DFT results

## Mg₂Zr₂Al (I4/mmm)
r2SCAN results
lowest q = 0 optical phonon frequency ν_opt (minus sign if imaginary): 105.3 cm-1